{"compound": "wurtzite GaN", "space_group": "P63mc", "system": "interstitial Ru, net spin 0 μB at charge +2 and 1 μB at charge +1", "method": "r2SCAN meta-GGA", "remark": "one charge is never the lowest (negative U); such values missed their lab check", "reorganisation energy λ for q = +2, starting at the q = +1 equilibrium geometry [eV]": 0.89, "Huang–Rhys factor on the q = +2 potential energy surface, starting from the q = +1 structure": 26, "ħΩ (charge +2, +2/+1 configuration coordinate) [meV]": 31, "ħΩ (charge +1, +2/+1 configuration coordinate) [meV]": 28, "free-to-bound emission linewidth at 0 K (hole capture in charge state +1) [eV]": 0.44}